compound; symmetry; system; functional; remark; result
Cd3Hg2Se5; R3m; -; HSE; -; theoretical band gap 0.63 eV
Al3ZnMg3; P63/m; -; PET-MAD-S 1.6 (machine-learned potential); -; atomic volume 18.0 Å³ per atom
AlScGaIn3P6; C2; -; r²SCAN; -; atomic volume 23.9 Å³ per atom
Al8Ca3Ba; P3m1; calcium-site titanium (Ti_Ca) (next to 12 Al, 3 Ba and 1 Ca), 1 in 9; PET-OMat-S (machine-learned potential); -; energy of substitution 1.26 eV
(11-20)-oriented AgPdMgSr surface; R3m; 9.2 Å film; GGA-PBEsol; -; E_surf 0.87 J/m²
(100)-oriented YAsO surface; Imm2; 9.8 Å film; SG4; doubtful: the cell's symmetry or starting geometry may have kept it from a lower structure; work function φ 3.71 eV
Ni3VSe4; P-43m; nickel-site platinum (Pt_Ni), 1 in 12; BEEF-vdW; doubtful: it includes the strain energy of another functional's geometry; energy of substitution 0.35 eV
Ga4BAs3Sb2; R3m; -; vdW-DF3-opt2; doubtful: it includes the strain energy of another functional's geometry; heat of formation -0.09 eV/atom
Sn2Mg2GeO8; C2; -; GW (G0W0@r²SCAN); -; theoretical band gap 5.01 eV
In7GaAs5Sb3; R3m; neutral As vacancy (site 3 of 5), 48-atom cell, from the pure elements; SevenNet-l3i5 (machine-learned potential); -; E_form 1.91 eV
InCaGe; P63/mmc; calcium-site barium (Ba_Ca) (next to 6 Ge), 1 in 12; HSE; doubtful: it includes the strain energy of another functional's geometry; energy of substitution -0.36 eV
V3Mo2; R-3m; -; GGA-PBEsol; -; "DOS within ~0.2 eV of EF 0.854 states/eV per atom; arithmetic mean of the Voigt and Reuss shear moduli 75.00 GPa; polycrystalline Young's modulus (Hill) 203.0 GPa; single-crystal elastic constant C11 328.5 GPa; single-crystal elastic constant C12 175.1 GPa; single-crystal elastic constant C13 195.0 GPa"